{"formula": "Be13C5N2", "sg": "I-4m2", "case": "(001) slab", "xc": "r2SCAN", "surface energy σ [J m⁻²]": 1.8}
{"formula": "V2CrAl", "sg": "F-43m", "case": "(100) slab", "xc": "r2SCAN", "surface energy σ [J m⁻²]": 2.1}
{"formula": "Na12Mg2W3O17", "sg": "P-1", "case": "(-115) slab", "xc": "r2SCAN+rVV10", "surface energy σ [J m⁻²]": 0.8}
{"formula": "NiSO4", "sg": "Pnma", "case": "(011) slab", "xc": "r2SCAN+U", "surface energy σ [J m⁻²]": 0.6}